DFT results

a single Pd adatom on Si(111), with one CH3 on each top Si atom, unreacted with the surface | rev-vdW-DF2 (remark: the same calculation in r2SCAN+rVV10 missed its lab check; may include a change of the surface itself; an atom lies within the surface; a lower structure may have been missed) | energy required to remove the adatom from the surface to vacuum as a free atom 3.05 eV